Simulation summary

Nb2MoGa2 (P4/mbm), (1 0 0)-oriented surface, film thickness 6.7 Å by r2SCAN+SOC → work function Φ 4.31 eV
HfRh2Al5 (I4/mmm), (100) surface, 10.1 Å film by r2SCAN+SOC → work function Φ 4.59 eV
SrZn2Sn2 (P21/m), (0 1 0)-oriented surface, film thickness 6.8 Å by r2SCAN → work function Φ 4.07 eV
Ti3Ru (Fm-3m), (1 1 0)-oriented surface, film thickness 6.6 Å by r2SCAN → work function Φ 4.23 eV
Mg2LaPd2 (I4/mmm), (1 0 0)-oriented surface, film thickness 10.3 Å by rVV10 → work function Φ 3.73 eV
Mg5Ni (P4/mmm), (110) surface, 8.8 Å film by HISS → work function Φ 3.66 eV
Ta2NbVN4 (P-6m2), (11-20)-oriented surface, film thickness 5.8 Å by HSE06 (remark: doubtful) → work function Φ 4.24 eV
Sc4Pt2AuAg (R-3m), (11-20)-oriented surface, film thickness 4.7 Å by PBEsol → work function Φ 3.56 eV
ordered Sn0.25Ge0.75 (R-3), (10-10)-oriented surface, film thickness 9.0 Å by r2SCAN+rVV10 → work function Φ 4.49 eV
Y2AuZn (Fm-3m), (1 1 0)-oriented surface, film thickness 10.0 Å by HSE06 → work function Φ 3.55 eV
BaRuCoO5 (C2/c), (1 1 0)-oriented surface, film thickness 10.4 Å by WC (remark: doubtful) → work function Φ 3.55 eV
Cu2Zn3 (Fdd2), (1 0 0)-oriented surface, film thickness 8.7 Å by r2SCAN → work function Φ 4.65 eV
kotulskite (palladium monotelluride), (11-20)-oriented surface, film thickness 6.2 Å by r2SCAN+rVV10 → work function Φ 4.79 eV
Mn2VS4 (C2/m), (0 0 1)-oriented surface, film thickness 10.4 Å by r2SCAN (remark: doubtful) → work function Φ 5.24 eV
URuB4 (Cmmm), (0 1 0)-oriented surface, film thickness 4.7 Å by r2SCAN → work function Φ 3.25 eV
LaPdIn (P-62m), (10-10)-oriented surface, film thickness 13.1 Å by r2SCAN+SOC → work function Φ 2.75 eV